First-principles data

Sc2InN3 (P-3m1), -1.2% biaxial strain in the (0001) plane by LAK => calculated direct band gap 2.583 eV
beta-AgAlO2, uniaxially strained by +3% along [001] by evGW@r2SCAN => calculated direct band gap 3.357 eV